DFT results

With r²SCAN, we obtain for FrNbCl6 [C2/c] a r2SCAN gap without the coupling of 2.59 eV.
Calculations on RbK2MgCl5 [Immm] with r²SCAN yield a r2SCAN gap without the coupling of 5.47 eV.
With r²SCAN, we obtain for C7H4OBr2 [P21/m] a r2SCAN gap without the coupling of 1.91 eV.
With r²SCAN, we obtain for SrAl2S4 [Cccm] a r2SCAN gap without the coupling of 4.36 eV.
With r²SCAN, we obtain for Y3(BO3)S3 [P-1] a r2SCAN gap without the coupling of 1.95 eV.
With r²SCAN, we obtain for C13H11Cl2NO2S [P-1] a r2SCAN gap without the coupling of 3.51 eV.
With r²SCAN, we obtain for RbCu2Br3 [Cmcm] a r2SCAN gap without the coupling of 2.19 eV.
Calculations on BaSr2Bi2 [P-3m1] with r²SCAN yield a r2SCAN gap without the coupling of 1.36 eV.